{"formula": "FePdP", "sg": "P4/nmm", "xc": "SevenNet-l3i5 (machine-learned potential)", "C44 [GPa]": 54.77, "Poisson's ratio (Voigt–Reuss–Hill average)": 0.382, "longitudinal sound velocity vl (polycrystalline) [km/s]": 5.909, "transverse sound velocity vt of the polycrystalline aggregate [km/s]": 2.580, "θD^el [K]": 373.9}
{"formula": "Cd2SnGeP4", "sg": "I-4", "xc": "PET-MAD-S 1.6 (machine-learned potential)", "C44 [GPa]": 42.09, "Poisson's ratio (Voigt–Reuss–Hill average)": 0.297, "longitudinal sound velocity vl (polycrystalline) [km/s]": 4.784, "transverse sound velocity vt of the polycrystalline aggregate [km/s]": 2.571, "θD^el [K]": 296.4}
{"formula": "SrMg2SnSi", "sg": "I4mm", "xc": "PET-MAD-S 1.6 (machine-learned potential)", "C44 [GPa]": 33.15, "Poisson's ratio (Voigt–Reuss–Hill average)": 0.203, "longitudinal sound velocity vl (polycrystalline) [km/s]": 4.940, "transverse sound velocity vt of the polycrystalline aggregate [km/s]": 3.015, "θD^el [K]": 338.7}
{"formula": "CoNi2Cu", "sg": "I4/mmm", "xc": "SevenNet-l3i5 (machine-learned potential)", "C44 [GPa]": 125.6, "Poisson's ratio (Voigt–Reuss–Hill average)": 0.337, "longitudinal sound velocity vl (polycrystalline) [km/s]": 6.121, "transverse sound velocity vt of the polycrystalline aggregate [km/s]": 3.037, "θD^el [K]": 456.7}
{"formula": "Mo2AlC", "sg": "R3m", "xc": "MACE-MPA-0 (machine-learned potential)", "C44 [GPa]": 103.9, "Poisson's ratio (Voigt–Reuss–Hill average)": 0.282, "longitudinal sound velocity vl (polycrystalline) [km/s]": 6.614, "transverse sound velocity vt of the polycrystalline aggregate [km/s]": 3.644, "θD^el [K]": 510.3}
{"formula": "In7GaSe5S3", "sg": "P3m1", "xc": "PET-OMAD-S+D3(BJ) (machine-learned potential)", "C44 [GPa]": 11.39, "Poisson's ratio (Voigt–Reuss–Hill average)": 0.298}
{"formula": "BaSrMn2F12", "sg": "R-3m", "xc": "r2SCAN meta-GGA", "C44 [GPa]": 23.87, "frequency of the highest optical mode at Γ in the computed cell [cm-1]": 626.1, "highest spin magnetic moment among all atomic sites [μ_B]": 2.564, "orbital magnetic moment of the most magnetic element [μ_B]": -0.017, "mixing energy relative to SrMnF6 and BaMnF6 in the R-3m structure [meV per atom]": 0.628, "Poisson's ratio (Voigt–Reuss–Hill average)": 0.305}
{"formula": "Pt4Ag5", "sg": "I4/mmm", "xc": "PET-OMAD-S (machine-learned potential)", "C44 [GPa]": 69.13, "Poisson's ratio (Voigt–Reuss–Hill average)": 0.363, "longitudinal sound velocity vl (polycrystalline) [km/s]": 3.911, "transverse sound velocity vt of the polycrystalline aggregate [km/s]": 1.811, "θD^el [K]": 242.1}
{"formula": "Mg2RhAl3", "sg": "R-3m", "xc": "PET-OMat-S (machine-learned potential)", "C44 [GPa]": 57.83, "Poisson's ratio (Voigt–Reuss–Hill average)": 0.260}
{"formula": "BaInAlTe4", "sg": "P4/nbm", "xc": "PET-MAD-S 1.6+D3(BJ) (machine-learned potential)", "C44 [GPa]": 13.35, "Poisson's ratio (Voigt–Reuss–Hill average)": 0.261, "longitudinal sound velocity vl (polycrystalline) [km/s]": 2.864, "transverse sound velocity vt of the polycrystalline aggregate [km/s]": 1.628, "θD^el [K]": 161.9}
{"formula": "tetragonal H4NI", "xc": "vdW-DF2", "C44 [GPa]": 4.95, "Poisson's ratio (Voigt–Reuss–Hill average)": 0.280}
{"formula": "FeCo3Ni12", "sg": "P4/mmm", "xc": "MEAM (force field)", "C44 [GPa]": 123.1, "Poisson's ratio (Voigt–Reuss–Hill average)": 0.292}